Computed values

Li₂VOF₄ (Cc, no. 9) was studied in HSE06, where its theoretical band gap equals 3.46 eV.